Simulation summary

r²SCAN run on monoclinic HfO2 (P21/c), Tc on Hf's site, net spin 0 μB at charge -3 and 1 μB at charge -4, in a metastable form at charge -3 (remark: one charge is never the lowest (negative U); a lower electronic state was found; such energies were too low in their lab check) finished: vertical emission energy for radiative electron capture at charge state -3 = 0.48 eV, vertical optical transition energy for electron ionization at q = -4 = 2.43 eV
DD-r2SCAN run on low quartz (silicon(IV) oxide), substitutional Ir impurity at the Si site, total magnetic moment 1 μB for q = +2 and 0 μB for q = +1 (remark: such values missed their lab check) finished: vertical emission energy for radiative electron capture at charge state +2 = 7.95 eV, vertical optical transition energy for electron ionization at q = +1 = 10.40 eV, vertical emission energy for recombination of a valence band hole with the defect in charge state +1 = 0.18 eV, vertical absorption energy for exciting a valence band electron to the defect at charge +2 = 2.63 eV